Calculated properties

When a neutral Pd-on-Cl antisite defect (Pd_Cl) in a sheet of PdCl2 (periodic cell with 36 atoms) is calculated with HISS (remark: doubtful), the conduction band minimum below the vacuum level is 5.48 eV.

When a sheet of HRhS2 in Pmn21 (3 layers) is calculated with r2SCAN+D3(BJ), the conduction band minimum below the vacuum level is 4.92 eV.

We ran HSE06+D3(BJ) on a two-dimensional (2D) nanosheet of YClBr2 in C2/m, No. 12 (5 layers thick) and found that its conduction band minimum below the vacuum level is 3.17 eV.

We ran HISS+SOC on the Zn5S2SeTe2 (11-20) surface in R3m, No. 160 (d_slab = 6.0 Å) and found that its conduction band minimum below the vacuum level is 3.07 eV.

When the Zn5S4Se (100) surface in I-4m2, No. 119 (d_slab = 5.7 Å) is calculated with GGA-PBEsol, the conduction band minimum below the vacuum level is 3.71 eV.

When the Sc2GeTe4 (001) surface in P-1, No. 2 (d_slab = 19.2 Å) is calculated with HSE, the conduction band minimum below the vacuum level is 4.52 eV.

When a (101) slab of CdO (approximately 10 Å thick) is calculated with HLE17, the conduction band minimum below the vacuum level is 5.26 eV.

We ran HSEsol on a neutral Hf-site vacancy (V_Hf) (next to 6 S) in a sheet of Hf2SnS5Se (periodic cell with 27 atoms) (remark: doubtful) and found that its conduction band minimum below the vacuum level is 4.98 eV.

We ran r²SCAN on the Li4CuNCl2 (100) surface in Immm, No. 71 (d_slab = 7.2 Å) and found that its conduction band minimum below the vacuum level is 2.69 eV.

When the Ga6PAs5 (010) surface in Cm, No. 8 (d_slab = 11.9 Å) is calculated with r²SCAN, the conduction band minimum below the vacuum level is 3.98 eV.

We ran TM on the BaSrCdAs2 (100) surface in Cmc21, No. 36 (d_slab = 4.5 Å) and found that its conduction band minimum below the vacuum level is 1.62 eV.

When the Sn3As2S6 (10-11) surface in P-3, No. 147 (d_slab = 8.8 Å) is calculated with HSE, the conduction band minimum below the vacuum level is 3.33 eV.